Computed values

[r²SCAN, for the best-conducting or the mean polarisation] C14 Co3Nb2Si (remark: above a zero of ε1 at 1.48 eV that is too damped to count): energy ħω_pl of the lowest plasma resonance (highest-conductivity or mean polarisation) = 21.85 eV
[r²SCAN, for the best-conducting or the mean polarisation] InPdLi2 [#216] (remark: above a zero of ε1 at 4.07 eV that is too damped to count): energy ħω_pl of the lowest plasma resonance (highest-conductivity or mean polarisation) = 6.98 eV
[r²SCAN, for the best-conducting or the mean polarisation] Y5Zn2Sb [I4/mcm] (remark: above a zero of ε1 at 0.20 eV that is too damped to count): energy ħω_pl of the lowest plasma resonance (highest-conductivity or mean polarisation) = 13.29 eV
[r²SCAN, for the best-conducting or the mean polarisation] inverse perovskite PbNd3N (remark: above a zero of ε1 at 0.78 eV that is too damped to count): energy ħω_pl of the lowest plasma resonance (highest-conductivity or mean polarisation) = 10.80 eV
[r²SCAN, for the best-conducting or the mean polarisation] Pu2Si3 [#69], wavelength: 555, thickness: 200: energy ħω_pl of the lowest plasma resonance (highest-conductivity or mean polarisation) = 15.50 eV
[PBEsol, for the best-conducting or the mean polarisation] Cr3Nb3N [#227], wavelength: 633, thickness: 10 (remark: above a zero of ε1 at 0.30 eV that is too damped to count): energy ħω_pl of the lowest plasma resonance (highest-conductivity or mean polarisation) = 19.35 eV
[r²SCAN, for the best-conducting or the mean polarisation] Fe5Co4 [I4/mmm] (remark: above a zero of ε1 at 2.06 eV that is too damped to count): energy ħω_pl of the lowest plasma resonance (highest-conductivity or mean polarisation) = 8.85 eV
[PBEsol, for the best-conducting or the mean polarisation] Ag3TeSe4 [Cmmm], wavelength: 633, thickness: 10 (remark: above a zero of ε1 at 3.40 eV that is too damped to count): energy ħω_pl of the lowest plasma resonance (highest-conductivity or mean polarisation) = 16.02 eV
[r²SCAN, for the best-conducting or the mean polarisation] 2H-TaS2 [#194], wavelength: 800, thickness: 10: energy ħω_pl of the lowest plasma resonance (highest-conductivity or mean polarisation) = 1.12 eV
[r²SCAN, for the best-conducting or the mean polarisation] Co5NbTi4 [#123] (remark: above a zero of ε1 at 1.09 eV that is too damped to count): energy ħω_pl of the lowest plasma resonance (highest-conductivity or mean polarisation) = 15.99 eV
[r²SCAN, for the best-conducting or the mean polarisation] Sc5As4S [Immm]: energy ħω_pl of the lowest plasma resonance (highest-conductivity or mean polarisation) = 0.89 eV
[r²SCAN+rVV10, for the best-conducting or the mean polarisation] In3Tm10Sb3 [#189] (remark: above a zero of ε1 at 0.39 eV that is too damped to count): energy ħω_pl of the lowest plasma resonance (highest-conductivity or mean polarisation) = 13.97 eV
[r²SCAN, for the best-conducting or the mean polarisation] V5Ge2B [#140] (remark: above a zero of ε1 at 1.02 eV that is too damped to count): energy ħω_pl of the lowest plasma resonance (highest-conductivity or mean polarisation) = 20.97 eV
[r²SCAN, for the best-conducting or the mean polarisation] Sc3AsTe2 [#12] (remark: above a zero of ε1 at 1.39 eV that is too damped to count): energy ħω_pl of the lowest plasma resonance (highest-conductivity or mean polarisation) = 17.05 eV
[r²SCAN+rVV10, for the best-conducting or the mean polarisation] Ti2NiB2 [Cmmm] (remark: above a zero of ε1 at 1.38 eV that is too damped to count): energy ħω_pl of the lowest plasma resonance (highest-conductivity or mean polarisation) = 20.73 eV
[r²SCAN, for the best-conducting or the mean polarisation] ZrSn2 [Fddd] (remark: above a zero of ε1 at 1.06 eV that is too damped to count): energy ħω_pl of the lowest plasma resonance (highest-conductivity or mean polarisation) = 15.58 eV